(0001) surface of graphite, one impact of a neutral 14 eV Ar atom, incident at 45° from the normal, on a line that passes 2.00 Å from C at the top and 1.01 Å from C at the top, slab at 0 K, depths below the host's highest atom, negative above it | r²SCAN molecular dynamics (remark: one trajectory, not a mean) | kinetic energy (KE) of the bombarding particle after 45.6 fs 5.87 eV | kinetic energy (KE) of the bombarding particle after 57.7 fs 6.14 eV | kinetic energy (KE) of the bombarding particle after 69.6 fs 6.21 eV | kinetic energy (KE) of the bombarding particle after 81.5 fs 6.31 eV | kinetic energy (KE) of the bombarding particle after 93.2 fs 6.33 eV | kinetic energy (KE) of the bombarding particle after 105 fs 6.33 eV
pristine Si(100) in the p(2×2) asymmetric-dimer structure, one impact of a neutral 5 eV Cl atom, incident along the normal, aimed at a point 0.1 Å from the highest Si atom, on a line that passes 0.10 Å from Si at the top and 1.82 Å from Si 1.4 Å below the top, slab at 0 K, depths below the host's highest atom, negative above it | r²SCAN molecular dynamics (remark: one trajectory, not a mean) | kinetic energy (KE) of the bombarding particle after 109.2 fs 0.47 eV | kinetic energy (KE) of the bombarding particle after 148.2 fs 0.33 eV | kinetic energy (KE) of the bombarding particle after 205 fs 1.83 eV | kinetic energy (KE) of the bombarding particle after 245.8 fs 1.47 eV | kinetic energy (KE) of the bombarding particle after 269.8 fs 1.08 eV | kinetic energy (KE) of the bombarding particle after 329.8 fs 0.58 eV
bare (111) face of Pt, one impact of a neutral 4 eV Xe atom, incident at 45° from the normal, on a line that passes 1.71 Å from Pt at the top and 0.47 Å from Pt at the top, slab at 0 K, depths below the host's highest atom, negative above it | r²SCAN molecular dynamics (remark: one trajectory, not a mean) | kinetic energy (KE) of the bombarding particle after 1.3 fs 4.06 eV | kinetic energy (KE) of the bombarding particle after 27.2 fs 4.09 eV | kinetic energy (KE) of the bombarding particle after 53.7 fs 4.11 eV | kinetic energy (KE) of the bombarding particle after 80.2 fs 4.04 eV | kinetic energy (KE) of the bombarding particle after 107.2 fs 3.71 eV | kinetic energy (KE) of the bombarding particle after 136.2 fs 2.55 eV
bare (100) face of W, one impact of a neutral 8 eV He atom, incident along the normal, on a line that passes 1.21 Å from W at the top and 1.58 Å from W at the top, slab at 0 K, depths below the host's highest atom, negative above it | r²SCAN molecular dynamics (remark: one trajectory, not a mean) | kinetic energy (KE) of the bombarding particle after 0.7 fs 7.95 eV | kinetic energy (KE) of the bombarding particle after 4 fs 7.81 eV | kinetic energy (KE) of the bombarding particle after 7.4 fs 7.44 eV | kinetic energy (KE) of the bombarding particle after 10.9 fs 6.38 eV | kinetic energy (KE) of the bombarding particle after 16.1 fs 2.10 eV | kinetic energy (KE) of the bombarding particle after 20.4 fs 0.46 eV
pristine monoclinic HfO2(-111), one impact of a neutral 25 eV Ar atom, incident along the normal, aimed at a point 0.1 Å from the highest atom, which is O, on a line that passes 0.10 Å from O at the top and 1.82 Å from Hf 0.9 Å below the top, slab at 0 K, depths below the host's highest atom, negative above it | r²SCAN molecular dynamics (remark: one trajectory, not a mean) | kinetic energy (KE) of the bombarding particle after 77.5 fs 0.35 eV | kinetic energy (KE) of the bombarding particle after 117.6 fs 0.43 eV | kinetic energy (KE) of the bombarding particle after 158.2 fs 0.49 eV | kinetic energy (KE) of the bombarding particle after 197.2 fs 0.49 eV | kinetic energy (KE) of the bombarding particle after 236.2 fs 0.49 eV
bare (110) face of Mo, one impact of a neutral 5 eV F atom, incident along the normal, aimed at a point 0.1 Å from the highest Mo atom, on a line that passes 0.10 Å from Mo at the top and 1.47 Å from Mo 2.1 Å below the top, slab at 0 K, depths below the host's highest atom, negative above it | r²SCAN molecular dynamics (remark: the total energy wasn't well conserved; one trajectory, not a mean) | kinetic energy (KE) of the bombarding particle after 1.1 fs 7.26 eV | kinetic energy (KE) of the bombarding particle after 8.1 fs 8.68 eV | kinetic energy (KE) of the bombarding particle after 14.6 fs 9.16 eV | kinetic energy (KE) of the bombarding particle after 21.1 fs 0.04 eV | kinetic energy (KE) of the bombarding particle after 26.3 fs 5.07 eV | kinetic energy (KE) of the bombarding particle after 34.7 fs 5.06 eV
bare (111) face of Cu, one impact of a neutral 5 eV H atom, incident along the normal, on a line that passes 0.71 Å from Cu at the top and 1.90 Å from Cu at the top, slab at 0 K, depths below the host's highest atom, negative above it | r²SCAN molecular dynamics (remark: the total energy wasn't well conserved; one trajectory, not a mean; leaves out the loss to the electrons, which may be larger) | kinetic energy (KE) of the bombarding particle after 0.3 fs 5.09 eV | kinetic energy (KE) of the bombarding particle after 2.2 fs 6.06 eV | kinetic energy (KE) of the bombarding particle after 4 fs 7.11 eV | kinetic energy (KE) of the bombarding particle after 5.8 fs 5.27 eV | kinetic energy (KE) of the bombarding particle after 6.7 fs 3.32 eV | kinetic energy (KE) of the bombarding particle after 8 fs 5.90 eV